single Mo atom on freestanding graphene containing a C monovacancy at 4% biaxial tension, at its adsorption site
functional: r²SCAN+rVV10
Bader effective charge of Mo, positive for electron loss: 1.26 e
Hirshfeld moment on Mo: 1.74 μ_B
N↑ − N↓: 2 μ_B
nearest-neighbour Mo–C distance: 1.96 Å

NH3-promoted Si–N hydrolysis of the silicon nitride model cluster SiF3-NHSiH3 in water, 3 extra explicit H2O, [etchant] = 1 M, associative alternative to the lowest pathway found
functional: LC-ωPBE-D3(BJ)/SMD//B3LYP-D4
remark: this method missed its lab check; the vibrations don't confirm a saddle; ωB97M-V's Si-N barriers are far below those from measured etch rates
Gibbs free energy of activation ΔG‡ at 25 °C for the greatest climb from the reactants or any previously reached minimum: 31.5 kJ/mol

the aqueous cleavage of the Si-N bond of Si(NHSiH3)2F-NHSiH3 (a cluster model of silicon nitride) by water (helped by NH4⁺), 3 further explicit waters, etchant at 1 mol/L, associative path
functional: r²SCAN-D4/SMD//B3LYP-D4
remark: this method missed its lab check
G_rel of the reactant complex (RC) at 25 °C, with the infinitely separated reactants set to zero: 27.4 kJ/mol
ΔG_TS1 relative to the sum of the isolated reactants (Si–O bond making, T = 25 °C): 52.7 kJ/mol
ΔG for forming the first intermediate, an adduct, from the separate reactants at 25 °C: 39.5 kJ/mol
free energy of intermediate 2 (an adduct) with respect to the isolated reactants at 25 °C: 61.7 kJ/mol
Gibbs energy ΔG at 25 °C of the third intermediate (an adduct) referenced to infinitely separated reactants: 62.9 kJ/mol
Gibbs free energy of the fourth intermediate (adduct) relative to the separated reactants at 25 °C: 12.3 kJ/mol

the reaction PF* → F* + P* on Si-terminated hexagonal MoSi2(10-11)
functional: r²SCAN+rVV10//rev-vdW-DF2
remark: not checked against measurements
ΔE of reaction with adsorbates at infinite separation: -1.50 eV

HF-covered AlN(10-10) (9.7 HF/nm², initially bare), removal of one surface atom as NH3(g), surface unit cell of 0.93 nm²
functional: rev-vdW-DF2//r²SCAN+rVV10
remark: not checked against measurements; a rebuilt layer, which a real surface needn't reach; an upper bound
E_removal (easiest site found, any ligands from the surface): 1.48 eV

perovskite compound CaTiO3, (001) film, +1% epitaxial strain, P1 structure, pseudocubic cell with a ≤ b
functional: PBEsol on r²SCAN+rVV10 geometries
remark: not checked against measurements
mean Born dynamical charge of calcium in the a direction: 2.47 e
avg. Ca Born effective charge (BEC, bb component): 2.43 e
avg. Ca Born effective charge (BEC, cc component): 2.44 e
mean Born dynamical charge of titanium in the a direction: 6.66 e
avg. Ti Born effective charge (BEC, bb component): 6.73 e
avg. Ti Born effective charge (BEC, cc component): 6.98 e

freestanding (11-20)-oriented film of wurtzite ZnO (P63mc, 10 cation layers thick), each surface carrying 1 added HCl per 29 Å²
functional: r²SCAN+rVV10
remark: not checked against measurements
effective co-ordination number of cation layer 1, counting inwards from each face and averaging the two: 3.3
effective co-ordination number of cation layer 2, counting inwards from each face and averaging the two: 3.9
effective co-ordination number of cation layer 3, counting inwards from each face and averaging the two: 4.0
effective co-ordination number of cation layer 4, counting inwards from each face and averaging the two: 4.0
effective co-ordination number of cation layer 5, counting inwards from each face and averaging the two: 4.0

indium zinc oxide (amorphous, 1 In per 1 Zn), In atom (bonded to 6 O at 2.12 to 2.41 Å), undefected host, quenched structure no. 3
functional: r2SCAN
remark: such values missed their lab check, which had only other elements; a learned potential made the glass
nuclear quadrupole interaction constant C_Q(¹¹⁵In): 202 MHz
electric-field-gradient (EFG) asymmetry η: 0.45

InGaZnO4 (amorphous, low density, 5.53 g/cm³), Zn atom (with a share of the trapped electrons; neighbours O at 1.90 and 1.94 Å; nearest metal In at 2.61 Å; 2.83 Å from the defect) at an O vacancy holding one H (charge -1; as H on metal; the missing O was bonded to 1 Ga and 2 Zn; nearest metals Ga at 1.6 Å, Zn at 2.4 Å, Zn at 2.8 Å, Zn at 3.3 Å and Ga at 3.3 Å)
functional: HSE06 on r²SCAN geometries
remark: such values missed their lab check; a learned potential made the glass; metals trap two of the electrons, and in HSE06 such forms are almost never as stable as charge +1
⁶⁷Zn quadrupolar coupling constant C_Q: 45.6 MHz
electric-field-gradient (EFG) asymmetry η: 0.40

c-Ge (Fd-3m) at a substitutional B doping level of 6.8×10²⁰ cm⁻³ (atomic fraction 1.56%), periodic dopants in charge state q = 0, undoped lattice parameters from r2SCAN, w/o SOC, CB edge taken as Ec(L)
functional: TASK on r²SCAN geometries
remark: not checked against measurements
Γ-valley energy relative to the conduction band minimum in the undoped host: -0.077 eV
doping-induced shift of the Γ valley relative to the conduction band edge: -0.004 eV
Δ-valley energy at 0.81 Γ–X relative to the CBM (undoped): 0.439 eV
change in E_valley − Ec on doping for the conduction valley at k = 0.81 ΓX: 0.012 eV

reaction Mo(C6H6)2* + O* → Mo(cyclo[CCHCHCHCHCH])(C6H6)* + OH* on Mo(110) precovered with 4.6 O per nm², 1.75 nm² surface supercell
functional: rev-vdW-DF2
remark: this method missed its lab check on clean surfaces' barriers
ETS − EIS, with the reactants adsorbed separately as the initial state: 1.53 eV

aqueous cleavage of the Si-Si bond of Si(OH)-Si across the dimer of a nine-atom cage cut from Si(100) and capped with H (a cluster model of silicon) by F⁻, 3 added explicit waters, c(etchant) = 1 mol/L, along the associative path
functional: PBE0-D3(BJ)/SMD//B3LYP-D4
remark: this method missed its lab check
Gibbs free energy of activation ΔG‡ at 25 °C for the greatest climb from the reactants or any previously reached minimum: 76.8 kJ/mol
base-10 logarithm of the per-bond Eyring rate in s⁻¹ at 25 °C and an etchant concentration of 1 mol L⁻¹: -0.7